Crystal	System	Functional	Remark	Result
dimerized Si(100)-(2×1) slab with one Si–OH and one Si–H bond per dimer (all Si–OH on the same side of the row)	band of the bend of OH bonded to Si (one mode per cell) at the reacting site after the step O-H* + MoO2Cl2 → O-MoO2Cl* + HCl, 1.2 nm² cell	DFT (PBEsol)	not checked against measurements; the product may have lower forms; rough, from few k-points	infrared band strength per cell, summed over the two in-plane axes 710 km/mol
α-cristobalite SiO2(101) with a single-silanol density of 4.9 nm⁻²	band of the bend of OH bonded to Si (the highest in wavenumber of 3 such; one mode per cell) at the reacting site after the step Hf-O-H* + ZnEt2 → Hf-O-ZnEt* + C2H6 (earlier: HfCl4 binds at O-H and loses Cl as HCl, then H2O replaces the grafted group's Cl with OH, releasing HCl (three times)), 1.6 nm² cell	rev-vdW-DF2	not checked against measurements; the product may have lower forms	absolute IR intensity A per cell (E-field perpendicular to the surface) 54 km/mol